Crystal	Space group	Functional	Elastic constant (C11) [GPa]	Elastic constant (C12) [GPa]	Elastic constant (C13) [GPa]	Elastic constant (C22) [GPa]	Elastic constant (C23) [GPa]	Elastic constant (C33) [GPa]
orthorhombic Ca2GaGe	Amm2	r2SCAN meta-GGA	112	21.3	23.2	90.2	20.9	95.6
orthorhombic SbAsTe3	Pnma	r2SCAN+rVV10	34.3	20.9	17.1	74.0	13.7	30.2